Simulation summary

N diffusion along the coincidence interface of Cu(111) with N-terminated TiN(111), matched at 4:3 surface cells, rotated by 30°, TiN strained by -2.4% and -2.4%; r2SCAN (remark: this method missed its lab check; an idealized interface); migration activation energy Em of the N interstitial along [1̄01]: 1.02 eV; migration activation energy Em of the N interstitial along [12̄1]: 1.02 eV